Calculated properties

Compound & System & Method & Remark & Result \\
\hline
hexagonal gallium(III) nitride & Au$_{i}$ defect & r2SCAN with HSE06 band edges & a lower state may be missing; spin-orbit coupling matters here, and is left out; less sure for a partly filled d or f shell; the host's gap may be too narrow & (1+/0) donor level above the valence band 3.04 eV; (1+/0) donor level below the conduction band 0.17 eV \\
4H-silicon carbide & Ti$_{i}$ defect, spin-polarized, total moment 1 μB at charge state +3 and 2 μB at charge state +2 & HSE06 & - & (3+/2+) triple donor level above the valence band 0.75 eV; (3+/2+) triple donor level below the conduction band 2.39 eV \\